According to HSE06 on r2SCAN geometries, amorphous Ga-Zn mixed oxide with a molar Ga-to-Zn ratio of 1:1 (defectless) (remark: such values missed their lab check; a learned potential made the glass) has a mean size of the quadrupole coupling C_Q of ¹⁷O (mean over 8 quenched samples) of 4.37 MHz, a mean size of the quadrupole coupling C_Q of ¹⁷O (lowest of 8 quenched samples) of 4.22 MHz, a mean size of the quadrupole coupling C_Q of ¹⁷O (highest of 8 quenched samples) of 4.51 MHz, a scatter (1σ) of the mean size of the quadrupole coupling C_Q of ¹⁷O (over 8 quenched samples) of 0.09 MHz, a mean size of the quadrupole coupling C_Q of ⁶⁷Zn (mean over 8 quenched samples) of 22.4 MHz and a mean size of the quadrupole coupling C_Q of ⁶⁷Zn (lowest of 8 quenched samples) of 20.5 MHz.
According to r2SCAN+rVV10, the reaction O-H* + Si(NMe2)4 → O-Si(NMe2)3* + HNMe2 (first ligand exchange) on hydroxylated α-Al2O3(0001), with 15.3 bridging OH per nm² (1.37 nm² cell) has a highest occupied level of the slab (before the step, relative to vacuum) of -5.57 eV, a lowest unoccupied level of the slab (before the step, relative to vacuum) of -0.60 eV, a change in the cell's outward dipole (at the transition state, from the surface before the step) of 0.12 e Å and a Hirshfeld charge of the reacting O atom (at the transition state) of -0.37 e.
At the r²SCAN level, an O atom (bonded to 1 In, 1 Ga and 2 Zn; 3.85 Å from the defect) at interstitial H (charge -1; as H on metal; nearest metals Ga at 1.8 Å, Zn at 1.8 Å, Zn at 2.8 Å, In at 2.9 Å and Ga at 3.1 Å) in amorphous In-Ga-Zn oxide (In:Ga:Zn = 1:3:2) (remark: not checked against measurements; a learned potential made the glass; usually not the lowest form at this charge; without the cell's charged background, about 0.2 eV higher per unit of positive charge; with the core hole its sign may differ) shows an initial-state O 1s binding-energy shift (relative to its element's mean in the defect-free film) of 0.21 eV and an initial-state O 1s binding-energy shift (relative to the same atom without the defect) of -0.39 eV.
According to HISS, Al on Si's site next to interstitial Ni in diamond cubic Si (space group Fd-3m) (net spin 1 μB at charge 0 and 0 μB at charge -1) (remark: such values missed their lab check) has a relaxation energy (charge 0, from the geometry of charge -1) of 0.13 eV, a Huang Rhys factor (charge 0, from the geometry of charge -1) of 8.3, an effective phonon energy (charge 0, along the 0/-1 configuration coordinate) of 16 meV, a relaxation energy (charge -1, from the geometry of charge 0) of 0.13 eV, a Huang Rhys factor (charge -1, from the geometry of charge 0) of 8.0 and an effective phonon energy (charge -1, along the 0/-1 configuration coordinate) of 16 meV.